{"compound": "low-density a-InGaZnO₄ (ρ = 5.53 g/cm³)", "system": "O atom (bonded to 2 In, 1 Ga and 1 Zn; 3.50 Å from the defect) at interstitial H (charge +1; as a hydroxyl; nearest metals Zn at 2.5 Å, Ga at 2.7 Å, In at 2.8 Å, Zn at 2.9 Å and Zn at 3.0 Å)", "method": "HSE06 on r2SCAN geometries", "remark": "such values missed their lab check; a learned potential made the glass", "C_Q(¹⁷O) [MHz]": 1.28}